Computed values

compound; method; ideal work of separation (W_sep) [J/m2]; shortest interatomic distance across the interface [Å]; contact potential difference Φ(ErSb) − Φ(Cu) [eV]
ErSb (100) (Fm3̄m) grown on Cu (111) (Fm3̄m); r2SCAN+rVV10; 1.94; 2.61; -0.800